First-principles data

Formula & Space group & Method & Ir 5d electron count per atom (filled states) & Iridium 5d band centre (filled states only, Fermi level at zero) [eV] & O 2p electron count per atom (filled states) & Oxygen 2p band centre (filled states only, Fermi level at zero) [eV] \\
\hline
Ba3AcIr2O9 & P63/mmc & r2SCAN meta-GGA & 6.5 & -4.18 & 4.9 & -3.42 \\